Task: estimate the r2SCAN meta-GGA result for GeSi7C2 (R3m) (at 4 GPa).
Answer: N(E) within ~0.2 eV of EF 0.079 states/eV per atom

Task: estimate the r2SCAN+D3(BJ)-ATM result for La2C (P-3m1) (in the Y2C lattice).
Answer: N(E) within ~0.2 eV of EF 0.417 states/eV per atom, average vF 2.896 10⁵ m/s, Drude ħω_p (rms average over x, y and z) 2.102 eV, Drude plasma frequency for light polarized in the basal plane 1.965 eV, ħω_p,c 2.350 eV and orientationally averaged ρλ figure of merit 47.86 10⁻¹⁶ Ω m²

Task: estimate the TPSS result for SrPd2Si2 (I4/mmm).
Answer: N(E) within ~0.2 eV of EF 0.577 states/eV per atom

Task: estimate the HSE06 hybrid DFT result for HfTi2N2 (Immm) (at 10 GPa).
Answer: N(E) within ~0.2 eV of EF 0.291 states/eV per atom